Computed values

LaPtAl4Ge2 [R-3m]
functional: HSE06
elastic stiffness constant C<sub>33</sub>: 169.6 GPa
elastic stiffness constant C<sub>44</sub>: 47.67 GPa
ν<sub>H</sub>: 0.257
longitudinal sound speed in the polycrystalline material: 5.252 km s⁻¹
polycrystalline transverse sound velocity: 3.004 km s⁻¹
Debye temperature from elastic constants: 363.4 K

CaMgPd<sub>2</sub>Ge<sub>2</sub> (calcium magnesium palladium germanide) [#164]
functional: PBEsol
elastic stiffness constant C<sub>33</sub>: 101.1 GPa
elastic stiffness constant C<sub>44</sub>: 29.11 GPa
direction-averaged ω<sub>p</sub>: 5.498 eV
intraband plasma frequency ω<sub>p</sub> (E ∥ ab): 6.277 eV
Drude ħω_p (c-axis component): 3.450 eV
ρ<sub>0λ</sub> averaged over transport directions: 11.83 10⁻¹⁶ Ω m²

Mg-Y-Sc compound Mg<sub>3</sub>Y<sub>2</sub>Sc [#123]
functional: PBEsol
elastic stiffness constant C<sub>33</sub>: 56.77 GPa
elastic stiffness constant C<sub>44</sub>: 43.55 GPa
ν<sub>H</sub>: 0.289

In4BAs4Sb [R3m]
functional: PBEsol
elastic stiffness constant C<sub>33</sub>: 121.2 GPa
elastic stiffness constant C<sub>44</sub>: 22.74 GPa
ν<sub>H</sub>: 0.329
empirical Vickers hardness estimate: 3.293 GPa
longitudinal sound speed in the polycrystalline material: 3.914 km s⁻¹
polycrystalline transverse sound velocity: 1.975 km s⁻¹